Relaxed structures from a DFT study of these cases:
- a 2-atom W cluster on graphene
- a single W adatom on graphene
- a 3-atom W cluster on graphene
- a 4-atom W cluster on graphene
- a 5-atom W cluster on graphene
- a 6-atom W cluster on graphene

They can include metastable forms and reference structures, such as a clean host or a free molecule. Learned potentials proposed many of the starting structures, and made any amorphous part.

A slab (C50W6), relaxed in PBEsol:
56
Lattice="12.294 0 0 6.147 10.6469 0 0 0 18.5294" pbc="T T F"
C 11.057 2.11 1.586
C 9.822 2.823 1.611
C 12.314 2.836 1.582
C 9.823 4.275 1.631
C 12.314 4.262 1.602
C 11.057 4.988 1.627
C 1.238 2.114 1.848
C 1.238 0.694 1.933
C 11.073 0.694 1.851
C 8.592 2.131 1.891
C 8.591 4.969 1.895
C 13.529 4.982 1.883
C 11.072 6.402 1.89
C 6.157 10.632 1.933
C 9.844 0.001 2.039
C 2.453 2.832 2.038
C 7.36 2.842 1.977
C 7.36 4.258 1.975
C 14.747 4.264 2.049
C 13.53 6.404 1.97
C 12.303 7.112 1.968
C 4.918 0.001 2.147
C 7.374 0.003 2.144
C 3.689 0.708 2.121
C 6.146 0.711 2.137
C 8.604 0.717 2.052
C 3.688 2.125 2.134
C 6.144 2.132 2.099
C 4.911 2.839 2.143
C 4.911 4.259 2.144
C 3.687 4.972 2.144
C 6.143 4.967 2.098
C 6.144 6.387 2.131
C 8.602 6.383 2.052
C 15.982 6.39 2.135
C 4.917 7.097 2.147
C 7.373 7.096 2.133
C 9.842 7.098 2.051
C 14.752 7.102 2.095
C 4.919 8.516 2.12
C 7.379 8.513 2.124
C 9.839 8.52 2.131
C 12.297 8.521 2.093
C 14.756 8.523 2.14
C 6.151 9.224 2.071
C 8.609 9.222 2.123
C 11.067 9.229 2.129
C 13.527 9.233 2.142
C 15.986 9.225 2.132
C 8.607 10.642 2.071
W 10.311 2.166 3.74
W 12.657 3.518 3.728
W 10.334 4.83 3.797
W 11.838 2.244 5.773
W 9.726 3.457 5.827
W 11.842 4.678 5.818

A slab (C50W6), relaxed in rev-vdW-DF2:
56
Lattice="12.3195 0 0 6.1598 10.669 0 0 0 18.5679" pbc="T T F"
C 11.08 2.116 1.631
C 12.337 2.843 1.626
C 12.338 4.271 1.643
C 9.844 2.83 1.653
C 9.845 4.282 1.67
C 11.08 4.996 1.666
C 1.24 0.697 1.941
C 11.095 0.694 1.865
C 1.242 2.12 1.861
C 8.609 2.132 1.902
C 8.609 4.981 1.903
C 13.559 4.992 1.894
C 11.094 6.416 1.898
C 6.169 10.655 1.941
C 8.62 0.714 2.048
C 2.461 2.839 2.034
C 7.378 2.848 1.981
C 7.377 4.268 1.978
C 14.781 4.273 2.045
C 8.619 6.398 2.046
C 13.557 6.416 1.974
C 9.861 7.114 2.045
C 12.328 7.126 1.971
C 16.022 10.667 2.036
C 4.928 0.001 2.145
C 7.388 0.002 2.136
C 3.696 0.71 2.119
C 6.158 0.713 2.133
C 3.697 2.131 2.127
C 6.158 2.136 2.097
C 4.924 2.845 2.137
C 4.922 4.268 2.139
C 3.695 4.983 2.136
C 6.156 4.977 2.095
C 6.157 6.4 2.127
C 16.014 6.404 2.131
C 4.927 7.112 2.145
C 7.388 7.111 2.125
C 14.782 7.117 2.092
C 4.931 8.533 2.118
C 7.395 8.531 2.119
C 9.859 8.537 2.123
C 12.322 8.538 2.09
C 14.786 8.541 2.133
C 6.164 9.244 2.071
C 8.626 9.242 2.119
C 11.089 9.249 2.125
C 16.02 9.243 2.125
C 13.554 9.251 2.135
C 8.624 10.665 2.071
W 10.333 2.176 3.826
W 12.681 3.528 3.811
W 10.358 4.837 3.881
W 11.87 2.242 5.864
W 9.741 3.465 5.922
W 11.874 4.696 5.911
